Calculated properties

Q: What does r2SCAN with semicore states give for a Zn atom (bonded to 4 O at 1.86 to 1.98 Å) in amorphous oxide with a metal composition of In:Ga:Zn = 5:1:6 (defect-free, melt-quenched sample 5) (remark: such values missed their lab check; a learned potential made the glass)?
A: The ⁶⁷Zn NQCC (C_Q) is -13.9 MHz.

Q: What does r²SCAN give for F_Te in cubic CdTe (q = -1) (remark: such values missed their lab check, which had only other elements)?
A: The initial-state contribution to the Cd 3d XPS binding-energy shift from the pristine crystal, averaged over 2 atoms 2.4 Å from the defect centre is -0.40 eV, the initial-state contribution to the Cd 3d XPS binding-energy shift from the pristine crystal, averaged over 2 atoms 2.6 Å from the defect centre is -0.59 eV, the initial-state contribution to the Te 3d XPS binding-energy shift from the pristine crystal, averaged over 4 atoms 4.2 Å from the defect centre is -0.24 eV, the initial-state contribution to the Te 3d XPS binding-energy shift from the pristine crystal, averaged over 2 atoms 4.3 Å from the defect centre is -0.28 eV, the initial-state contribution to the Te 3d XPS binding-energy shift from the pristine crystal, averaged over 2 atoms 4.5 Å from the defect centre is -0.15 eV and the initial-state contribution to the Cd 3d XPS binding-energy shift from the pristine crystal, averaged over 2 atoms 4.9 Å from the defect centre is -0.21 eV.

Q: What does ωB97M-V/SMD//B3LYP-D4 give for the aqueous cleavage of the Si-H bond of Si(OSiH3)2(SiH3)-H (a cluster model of silicon's native oxide) by F⁻ with NH4⁺ (3 additional explicit water molecules, 1 M preassociated etchant, associative pathway) (remark: this method missed its lab check; the change with temperature is unreliable)?
A: The overall free-energy barrier ΔG‡ (80 °C, largest climb from the reactants or any earlier minimum) is 73.4 kJ/mol and the log10 of the per-bond transition state theory rate in s⁻¹ at 80 °C with 1 M preformed etchant complex is 2.0.

Task: estimate the r²SCAN result for oxygen substituting for carbon with added hydrogen close to the interface of SiO2 with the (0001) and (000-1) faces of 4H-SiC (depth 4.2 Å in the 4H-SiC, SiO2 on Si-face (0001), interface 1) (remark: one site in one model; not checked against measurements).
Answer: binding energy E_b referenced to an isolated H atom, positive for a bound state, with the defect charge unchanged at +2 -0.31 eV, binding energy E_b referenced to an isolated H atom, positive for a bound state, with the defect charge unchanged at +1 2.40 eV, binding energy E_b referenced to an isolated H atom, positive for a bound state, with the defect charge unchanged at 0 1.98 eV, binding energy relative to an isolated H atom (positive if bound) with the Fermi level at the 4H-SiC valence band maximum 1.01 eV, BE w.r.t. free H atom (positive = bound, midgap E_F in 4H-SiC) 2.31 eV and binding energy relative to an isolated H atom with the Fermi level at the conduction band minimum of 4H-SiC (positive = bound) 2.08 eV

Task: estimate the HSE result for the H_i–Zn_Ga center in β-Ga2O3 (most stable configuration of each charge state) (remark: the supercell may bias an open shell's anisotropy; not checked against measurements).
Answer: (+1/0) charge transition level above the VBM at -1.5% hydrostatic volume change 0.647 eV, (+1/0) charge transition level above the VBM at +1.5% hydrostatic volume change 0.702 eV, thermodynamic transition level ε(+1/0) relative to the valence band maximum under -2% biaxial strain in the (001) plane 0.574 eV, thermodynamic transition level ε(+1/0) relative to the valence band maximum under +2% biaxial strain in the (001) plane 0.710 eV, CTL (+1/0) referenced to the valence band edge at -1% strain, uniaxial loading along [100] 0.636 eV and CTL (+1/0) referenced to the valence band edge at +1% strain, uniaxial loading along [100] 0.713 eV

Task: estimate the r²SCAN result for the N_i–S_C center in 4H-SiC (space group P6_3mc) (4H, q = +1, C site (4 × Si at 1.88–1.90 Å)).
Answer: QTAIM charge of a single Si atom 3.8 Å away from the defect centre 2.74 e, QTAIM charge of a single C atom 4.0 Å away from the defect centre -2.72 e and avg. Bader charge (2 C sites, 4.2 Å from defect center) -2.75 e

Q: What does r2SCAN molecular dynamics give for one impact of a neutral 25 eV Br atom on rearranged form of amorphous Si3N4 with F and NH (incident along the normal, on a line that passes 1.77 Å from H 0.7 Å above the top and 1.30 Å from N at the top, slab at 0 K, depths below the host's highest atom, negative above it) (remark: one trajectory, not a mean; a learned potential made the glass)?
A: The projectile's kinetic energy 1.2 fs into the simulation is 25.15 eV, the projectile's kinetic energy 9.2 fs into the simulation is 25.30 eV, the projectile's kinetic energy 17.3 fs into the simulation is 25.20 eV, the projectile's kinetic energy 25.4 fs into the simulation is 23.29 eV, the projectile's kinetic energy 35.1 fs into the simulation is 17.85 eV and the projectile's kinetic energy 46 fs into the simulation is 9.29 eV.

Task: estimate the RPBE on rescaled r2SCAN geometries result for a freestanding 1.68 nm (100) film of PtSi (space group Pnma) (24-atomic-layer slab, Si-terminated on both sides, unrelaxed spacing of 0.96 Å to the subsurface Pt layer) (remark: not checked against measurements).
Answer: formation energy per atom relative to the parent bulk crystal at 0 K 0.142 eV/atom and excess energy normalized by the nominal surface area at 0 K 1.25 J/m²